Computed values

formula	space group	system	theory	remark	result
tantalum disulfide	R-3m	substitutional Ge impurity at the S site (Ge_S) (site 1 of 2), 6.25% Ge doping	HISS	-	electronic density of states near the Fermi level (within about 0.4 eV) 0.345 states/eV per atom
gold	Fm-3m	vanadium at a substitutional site, 1 of 27 replaced	r2SCAN	-	electronic density of states near the Fermi level (within about 0.4 eV) 0.385 states/eV per atom; spin polarisation of the electronic states near the Fermi level 24.97 %; largest atomic spin magnetic moment 2.702 Bohr magnetons
Hf2Zr2O (hafnium zirconium oxide)	P4/mmm	-	r²SCAN+SOC	-	electronic density of states near the Fermi level (within about 0.4 eV) 0.715 states/eV per atom
Cs2PbCrCl6 (cesium lead chromium chloride)	I4/m	-	PBEsol	-	electronic density of states near the Fermi level (within about 0.4 eV) 0.205 states/eV per atom; spin polarisation of the electronic states near the Fermi level 100 %; largest atomic spin magnetic moment 3.437 Bohr magnetons
TaNb4Se2S2	C2/m	neutral Ta-on-Se antisite, 27-atom cell	r2SCAN	-	electronic density of states near the Fermi level (within about 0.4 eV) 0.518 states/eV per atom
CuMnSeTe	Cm	neutral Se-on-Te antisite, 32-atom cell	SOGGA	-	electronic density of states near the Fermi level (within about 0.4 eV) 0.522 states/eV per atom; spin polarisation of the electronic states near the Fermi level -0.92 %; net spin magnetization integrated over the cell 0.439 Bohr magnetons; largest atomic spin magnetic moment 3.963 Bohr magnetons
Ba3FeTaNbO9	P3m1	-	PBEsol	-	electronic density of states near the Fermi level (within about 0.4 eV) 0.187 states/eV per atom; spin polarisation of the electronic states near the Fermi level -99.65 %; Voigt–Reuss–Hill shear modulus 79.90 GPa; Hill-averaged Young's modulus 204.7 GPa; max. Γ phonon freq. (computed cell) 764.4 1/cm; largest atomic spin magnetic moment 3.575 Bohr magnetons
HfTaTi2Se8 (hafnium tantalum titanium selenide)	Cm	-	rVV10	-	electronic density of states near the Fermi level (within about 0.4 eV) 0.435 states/eV per atom
WTiSn2S8 (tungsten titanium tin sulfide)	C2/m	neutral interstitial S (S_i), calculated in a cell of 24 atoms	v2-sregTM	doubtful: the cell's symmetry or starting geometry may have kept it from a lower structure	electronic density of states near the Fermi level (within about 0.4 eV) 0.398 states/eV per atom
Ge4Bi3InTe10	Pm	neutral Ge-site vacancy (V_Ge) (site 3 of 4), calculated in a cell of 36 atoms	LDA	doubtful: the average over energy may be far from the value at the Fermi level itself, and can even change the other way	electronic density of states near the Fermi level (within about 0.4 eV) 0.341 states/eV per atom
Sr3ScIn12 intermetallic	P4/mmm	substitutional Cd impurity at the In site (Cd_In) (site 3 of 5), 1 of 24 replaced	PBEsol	-	electronic density of states near the Fermi level (within about 0.4 eV) 0.503 states/eV per atom
Ti2Te (titanium telluride)	C2/m	-	r2SCAN	-	electronic density of states near the Fermi level (within about 0.4 eV) 0.909 states/eV per atom
CaIrGa3 intermetallic	I4mm	neutral Ca-on-Ga antisite (Ca_Ga) (8-fold site), calculated in a cell of 25 atoms	r2SCAN	-	electronic density of states near the Fermi level (within about 0.4 eV) 0.441 states/eV per atom
RuRh2NiAl4	P4mm	neutral Rh vacancy (8-fold site), 32-atom cell	PBEsol	-	electronic density of states near the Fermi level (within about 0.4 eV) 0.367 states/eV per atom
Ta3B4 (tantalum boride)	Immm	substitutional Re impurity at the Ta site (Re_Ta) (7-fold site), 1 of 15 replaced	r2SCAN	-	electronic density of states near the Fermi level (within about 0.4 eV) 0.285 states/eV per atom
Mg2YPd4Al intermetallic	R-3m	substitutional La impurity at the Y site (La_Y), 1 of 4 replaced	BLYP	-	electronic density of states near the Fermi level (within about 0.4 eV) 0.413 states/eV per atom